Simulation summary

When a surface Ti atom (bonded to 5 N, and to O of the adsorbate; 0.1 Å below the adsorbate-free surface's top heavy atom; one of 2 alike) beside the adsorbed product of the step Ru(dmbd)(CO)3 → Ru(dmbd)(CO)2* + CO* (dmbd = 2,3-dimethylbutadiene) on clean TiN(100) surface (coverage = 0.86/nm2) is calculated with PBEsol ΔSCF on r2SCAN+rVV10 geometries (remark: its lab check passed, but had no case like this; its calibration, in a metal, may not carry over; the product may have lower forms), the Ti 2p3/2 binding energy (referenced to the Fermi level, calibrated to one measured line) is 454.92 eV.
When a surface Ti atom (bonded to 8 Si, and to Cl and Ti of the adsorbate; level with the adsorbate-free surface's top heavy atom; one of 2 alike) beside reacted TiCl4 (split into Cl3Ti (on Si and Ti) and Cl (on Ti)) on bare C54-TiSi2(001) (coverage 0.64 per nm²) is calculated with PBEsol ΔSCF on r2SCAN+rVV10 geometries (remark: its lab check passed, but had no case like this; the thin slab distorts; the surface is metastable, as it has a lower form; its calibration, in a metal, may not carry over; other products may be lower), the Ti 2p3/2 binding energy (referenced to the Fermi level, calibrated to one measured line) is 453.94 eV.